DFT results

- Ag3SF [R3, no. 146]: r²SCAN principal component of the electric field gradient at the silver site 13.4 ×10²¹ V/m², EFG asymmetry parameter η at the Ag site 0.44, principal component of the electric field gradient at the sulfur site 3.53 ×10²¹ V/m², EFG asymmetry parameter η at the S site 0.00, size of the S NMR quadrupolar coupling CQ 5.93 MHz, highest S NQR frequency 2.96 MHz